First-principles data

With Boltzmann equation in PET-MAD, on a structure that the potential relaxed and DFT didn't, we obtain for orthorhombic ZnGa₃TiN₅ (space group C222₁) (temperature: 300) a fraction of the scattering of heat-carrying phonons arising from four-phonon (4ph) processes at room temperature in a Boltzmann transport calculation with a machine learning interatomic potential (MLIP) of 4 % and a MFP below which phonons contribute 50% of κ_lat at room temperature (ML potential, BTE) of 235.3 nm.

Calculations on orthorhombic HgPbAs₆P₈ (space group Pnma) (temperature: 300) with Boltzmann equation in PET-MAD, on a structure that the potential relaxed and DFT didn't yield a fraction of the scattering of heat-carrying phonons arising from four-phonon (4ph) processes at room temperature in a Boltzmann transport calculation with a machine learning interatomic potential (MLIP) of 9 %, a MFP below which phonons contribute 50% of κ_lat at room temperature (ML potential, BTE) of 8.6 nm, a κ_lat (a axis, 300 K, MLIP-BTE) of 0.32 W/mK, a lattice thermal conductivity along the b axis at room temperature from the Boltzmann transport equation with a machine-learning potential of 2.40 W/mK and a κph ∥ c (300 K, BTE, ML potential) of 0.28 W/mK.